Simulation summary

compound & space group & case & functional & result \\
\hline
La$_{2}$CuScS$_{5}$ & #36 & no spin & DFT-PBE & average volume per atom 21.2 Å^3/atom \\
Mg(BF$_{4}$)I & #15 & - & DFT-HSE06 & calculated bandgap 5.14 eV \\